First-principles data

Compound; Space group; System; Theory; Theoretical VBM–CBM gap [eV]; measured
tetragonal ordered BeSe0.25Te0.75; P-4m2; under 4 GPa pressure; HSE06; 2.45; -
Ga2TeS; P-3m1; +4.5% shear strain between [1-100] and [0001]; r2SCAN+D4; 1.11; -
B3 zinc monoxide; -; uniaxial strain ∥ [110]: -2.4%, transverse dimensions constant; LDA; 0.63; unstrained ZnO (zinc blende, F-43m): band gap = 3.27 eV
tetragonal MgAgCsTe2; I-4m2; -; PBEsol; 1.64; -